First-principles data

crystal, case, method, remark, quadrupole coupling C_Q of ¹¹⁵In [MHz]
amorphous InGaZnO4 of low density (4.75 g/cm³), "In atom (bonded to 5 O at 2.05 to 2.27 Å), defect-free, quenched sample 1", LAK on r2SCAN geometries, "such values missed their lab check, which had only other elements; a learned potential made the glass", 203